DFT results

Compound; Space group; Method; Remark; Mixing enthalpy with respect to Fm-3m SnSe and Fm-3m SnS [meV/atom]
Sn2SeS; P4/mmm, no. 123; PET-MAD-S 1.6 (machine-learned potential); doubtful: the cell and its end members may not have kept one structure; 12.95